First-principles data

tetragonal Mg$_2$Y [I4$_1$/amd], (001) surface plane, 20.6 Å film by HSE06 => electronic DOS in a window of about ±0.2 eV centered on the Fermi energy 0.814 states/eV per atom
trigonal Mg$_3$HgZn$_4$Te$_8$ [P3m1] by r²SCAN => a-axis length 4.443 Å, unit-cell edge length c 29.36 Å
tetragonal YRuZn$_2$ [I4/mmm], mercury dopant on a zinc site (Hg$_\text{Zn}$), 1 in 16 by r²SCAN => electronic DOS in a window of about ±0.4 eV centered on the Fermi energy 0.354 states/eV per atom
baddeleyite-type titania [P2$_1$/c], (010) surface plane, 4.9 Å film by LDA => E$_{vac}$ − E$_{VBM}$ 7.01 eV; vs lab value: TiO2 (phase not stated): ionisation energy 7.3 eV
cubic CoSe$_2$ (cobalt diselenide) [Fd$\bar{3}$m], (001) surface plane, 7.2 Å film by PBEsol => surface formation energy 0.55 J/m²
tetragonal TiAl$_3$ (titanium trialuminide) [I4/mmm] by LAK => electronic DOS in a window of about ±0.4 eV centered on the Fermi energy 0.341 states/eV per atom
Sc2SeS [R3m], (11-20) surface, 5.5 Å film by PBEsol => surface formation energy 1.22 J/m²
trigonal Ba$_2$Ag [P$\bar{3}$m1], (10$\bar{1}$0) surface plane, 16.4 Å film by r²SCAN => work function φ 2.25 eV